DFT results

When FeLaO3 (orthorhombic perovskite, Pnma) at ambient pressure is measured, the saturation moment per atom is 0.0088 μB (single crystal, in a saturating field, weak ferromagnetic moment of canted antiferromagnet). Within PBEsol, cubic FeLaO3 [Pm-3m, No. 221] (at 3 GPa) is found to have a net spin moment of 0.55 μB/atom.

Within LDA, trigonal PdMnTe2 [P-3m1, No. 164] is found to have a net spin moment of 0.86 μB/atom.

Within HSE06@PBE, rhombohedral Ag2ReCl6 [R-3, No. 148] (-1.6% biaxial strain in the (0001) plane) is found to have a net spin moment of 0.33 μB/atom.

Within PBEsol, tetragonal Cu3Mn2 [I4/mmm, No. 139] (+1% uniaxial strain along [100], other dimensions held) is found to have a net spin moment of 1.48 μB/atom.

Within PBEsol, FeScO3 [R32] (at 4 GPa) is found to have a net spin moment of 0.00 μB/atom.

tetragonal FeGaBa2O4F2 [I4/mmm, No. 139] (on the lattice of Ba2ScGaO4F2) was studied in PBEsol, where its net spin moment equals 0.47 μB/atom.

Within PBE, hexagonal Co3Pd3GeSi2 [P-6, No. 174] (spins alternating (0001) planes) is found to have a net spin moment of 0.00 μB/atom.

Experimentally, Co (Fm-3m) has a saturation moment per atom of 1.7 μB (fcc, approximate value). cubic Co [Fm-3m, No. 225] was studied in RPBE, where its net spin moment equals 1.64 μB/atom.

hexagonal Cr2PAs [P-6m2, No. 187] (at 1.5 GPa) was studied in PBEsol, where its net spin moment equals 1.05 μB/atom.

tetragonal NiPt2Co2Fe5 [P4/mmm, No. 123] was studied in r2SCAN, where its net spin moment equals 1.97 μB/atom.

Ba2FeTaO6 [P4/mmm] was studied in r2SCAN (remark: not the ground state), where its net spin moment equals 0.47 μB/atom.

monoclinic NbVO4 [Pc, No. 7] was studied in PBE, where its net spin moment equals 0.33 μB/atom.

Within HSE06, trigonal SnCdCu2O4 [P-3m1, No. 164] is found to have a net spin moment of 0.07 μB/atom.

Within RPBE, rhombohedral CrAgSeTe [R3m, No. 160] (at 4 GPa) is found to have a net spin moment of 0.75 μB/atom.

Within rev-vdW-DF2, Fe5Co2Ni3 [P4/mmm] is found to have a net spin moment of 1.78 μB/atom.

rhombohedral Al3Co2 [R-3m, No. 166] was studied in PBE, where its net spin moment equals 0.24 μB/atom.